First-principles data

According to binary-encounter-Bethe (BEB) theory on G0W0 levels//ωB97X-D3(BJ), gaseous NbF5(OMe2) (name: (dimethyl ether)pentafluoroniobium) (remark: not checked against measurements) has a peak total electron-impact ionisation cross-section of 17.0 Å² and an electron energy at the ionization cross section maximum of 103 eV.